Formula, System, Functional, Remark, Quadrupole coupling C_Q of ⁷¹Ga [MHz], Field-gradient asymmetry η
amorphous InGaZnO_x (In/Ga/Zn molar ratio 1/4/1), "Ga atom (with a share of the trapped electrons; neighbours O at 1.91, 1.93 and 1.94 Å; nearest metal Ga at 2.52 Å; 1.52 Å from the defect) at an O vacancy (charge 0; the missing O was bonded to 2 Ga and 1 Zn; nearest metals Ga at 1.5 Å, Ga at 1.6 Å, Zn at 2.7 Å, Ga at 3.0 Å and Ga at 3.5 Å)", r2SCAN, such values missed their lab check; a learned potential made the glass, 35.5, 0.29